Calculated properties

We ran SevenNet-0 (machine-learned potential) on Pd3K2Se4 (space group Fmmm) and found that its wavenumber of the lowest-lying optical phonon at the Brillouin zone centre (negative if imaginary) is 22.12 cm⁻¹.

When In2ScY2 (space group P4/mbm) is calculated with MACE-MPA-0 (machine-learned potential), the wavenumber of the lowest-lying optical phonon at the Brillouin zone centre (negative if imaginary) is 66.65 cm⁻¹.